VCr2Rh9 in P-3m1 by r2SCAN => V/N 14 Å^3/atom
RuRh in P-6m2 by LDA+SOC => V/N 13 Å^3/atom
Ga2AlP2As in Cm, -0.8% uniaxial strain along [100] by r2SCAN => V/N 21 Å^3/atom
In4AlP4As in Imm2, +3% biaxial strain in the (010) plane by r2SCAN => V/N 26 Å^3/atom
WOF3 in Cmcm by rVV10 => V/N 13 Å^3/atom
Cu2Al3 in I4/mmm by PBEsol => V/N 14 Å^3/atom
BaSrGaGe in Amm2 by PBEsol => V/N 31 Å^3/atom
ordered Mg0.8Zn0.2Te in R3m by r2SCAN => V/N 33 Å^3/atom